Compound; Symmetry; Theory; Remark; Result
Cu2SnSe2S; Cmc2_1; r²SCAN; -; DOS at the Fermi level (SOC included) 0.004 per eV per atom
Ag2AuF8; C2/m; r²SCAN; -; DOS at the Fermi level (SOC included) 0.20 per eV per atom
L21 Au2TiIn; -; r²SCAN; -; DOS at the Fermi level (SOC included) 0.39 per eV per atom
Re3N; P-6m2; r²SCAN; -; DOS at the Fermi level (SOC included) 0.43 per eV per atom
AgAuGa2O4; P-6m2; r²SCAN; -; DOS at the Fermi level (SOC included) 0.016 per eV per atom
CaTa4O8; Cm; r²SCAN; -; "DOS at the Fermi level (SOC included) 0.12 per eV per atom; E_coh (SOC) 7.18 eV per atom"
Cu2HgSnTe2Se2; C2; r²SCAN+rVV10; -; DOS at the Fermi level (SOC included) 0.011 per eV per atom
U2AsN2; P-3m1; r²SCAN; -; DOS at the Fermi level (SOC included) 0.45 per eV per atom
Ba2IrO4; I4/mmm; r²SCAN; -; DOS at the Fermi level (SOC included) 0.40 per eV per atom
YCI; C2/m; r²SCAN+rVV10; -; DOS at the Fermi level (SOC included) 0.33 per eV per atom
FeSi-type PtAl; -; r²SCAN; -; "DOS at the Fermi level (SOC included) 0.17 per eV per atom; E_coh (SOC) 5.45 eV per atom"
Ho6MnTe2; P-62m; r²SCAN+rVV10; 4f levels left out; DOS at the Fermi level (SOC included) 0.57 per eV per atom
damiaoite (PtIn2); -; r²SCAN; -; DOS at the Fermi level (SOC included) 0.37 per eV per atom
CsW2O6; Fd-3m; r²SCAN; -; DOS at the Fermi level (SOC included) 0.44 per eV per atom
Hf2Si; I4/mcm; r²SCAN; -; "DOS at the Fermi level (SOC included) 0.38 per eV per atom; E_coh (SOC) 6.36 eV per atom"
YBi2Cu2O4Se2; I4/mmm; r²SCAN+rVV10; -; DOS at the Fermi level (SOC included) 0.20 per eV per atom